First-principles data

r²SCAN predicts that the bismuth uranium nitride BiU2N2 (space group I4/mmm, #139) has a magnetisation of 0.37 T and a spin polarisation at Fermi level of 68 %.
r²SCAN gives the Nb-V-In compound Nb6VIn (space group Pm-3, #200) a magnetisation of 0.091 T and a spin polarisation at Fermi level of -38 %.